First-principles data

Q: What does r2SCAN+rVV10 with HSE06 band edges give for a P6/mmm TaB2 (10-12) contact on F-43m CdSe (110), fit 3 (remark: this method failed a lab check: a barrier's change between two metals on one substrate)?
A: The n-type SBH is -0.228 eV and the p-type SBH is 1.62 eV.

Q: What does r2SCAN+rVV10 give for a film of Cmce Ga (111) on Pa-3 CuS2 (100)?
A: The work of separation per unit area is 1.09 J m⁻², the minimum distance across the interface d_min is 2.30 angstrom and the work function of Ga minus that of CuS2 is -1.05 eV.

Task: estimate the r2SCAN+rVV10 result for a film of P6222 NbGe2 (0001) on P-3c1 Mg4Nb2O9 (0001).
Answer: minimum distance across the interface d_min 2.19 angstrom and dipole potential step across the interface 1.91 eV

Q: What does r2SCAN+rVV10 give for a film of P63/mmc MoTe2 (0001) on P42/mnm ZnF2 (100)?
A: The work of separation per unit area is 0.287 J m⁻², the minimum distance across the interface d_min is 3.20 angstrom and the dipole potential step across the interface is -0.320 eV.

Q: What does r2SCAN+rVV10 with HSE06 band edges give for R-3m Ca2AsI (0001)/P63/mmc Na3As (0001)?
A: The valence band offset ΔE_v (positive if lower in Na3As) is -1.68 eV and the conduction band offset ΔE_c (positive if lower in Na3As) is -0.292 eV.

Task: estimate the r2SCAN+rVV10 with HSE06 band edges result for Pm-3m SrTiO3 (100)/C2/m In2Si2O7 (110).
Answer: valence band offset ΔE_v (positive if lower in In2Si2O7) 1.24 eV and conduction band offset ΔE_c (positive if lower in In2Si2O7) -0.199 eV

Q: What does r2SCAN+rVV10 give for a film of I4/mmm Sr4As2O (110) on P42/mnm TiO2 (110)?
A: The work of separation per unit area is 0.860 J m⁻², the minimum distance across the interface d_min is 2.49 angstrom and the dipole potential step across the interface is -2.68 eV.

Task: estimate the r2SCAN+rVV10 result for a film of Pnma Co2Si (001) on I4/mmm Ca4Bi2O (001).
Answer: minimum distance across the interface d_min 2.67 angstrom and dipole potential step across the interface 1.36 eV

Task: estimate the r2SCAN+rVV10 with HSE06 band edges result for an I4/mmm TiH2 (112) contact on R-3m Ba2PCl (10-14), fit 2 (remark: this method failed a lab check: a barrier's change between two metals on one substrate).
Answer: n-type SBH 0.164 eV and p-type SBH 1.65 eV

Task: estimate the r2SCAN+rVV10 with HSE06 band edges result for a P-3m1 SiTe2 (01-11) contact on R-3m LaCuO2 (01-12) (remark: this method failed a lab check: a barrier's change between two metals on one substrate).
Answer: n-type SBH 2.63 eV and p-type SBH 1.18 eV

Q: What does r2SCAN+rVV10 give for a film of P-421c Pd4Se (001) on Pm-3m LaAlO3 (110), fit 3?
A: The minimum distance across the interface d_min is 2.04 angstrom and the dipole potential step across the interface is 0.373 eV.

Q: What does r2SCAN+rVV10 give for a film of P6/mmm LaCu2 (10-11) on Pm-3m Sc3InN (100), fit 2?
A: The work of separation per unit area is 2.02 J m⁻², the minimum distance across the interface d_min is 2.08 angstrom and the work function of LaCu2 minus that of Sc3InN is -0.297 eV.

Task: estimate the DFT (r2SCAN) result for YCu2Si2 (I4/mmm).
Answer: enthalpy of formation -0.6 eV atom⁻¹

Task: estimate the r2SCAN+rVV10 result for TaNbTe4 (P1).
Answer: magnetization M 0.0 μB per atom

Task: estimate the r2SCAN+rVV10 with HSE06 band edges result for I4/mmm Ba2HfS4 (001)/P63/mmc MoSe2 (0001).
Answer: valence band offset ΔE_v (positive if lower in MoSe2) 0.533 eV and conduction band offset ΔE_c (positive if lower in MoSe2) 0.754 eV

Task: estimate the r2SCAN+rVV10 with HSE06 band edges result for F-43m Li2AgSb(110) on I-42d CuGaS2(101).
Answer: valence band offset ΔE_v (positive if lower in CuGaS2) 1.03 eV and conduction band offset ΔE_c (positive if lower in CuGaS2) -0.489 eV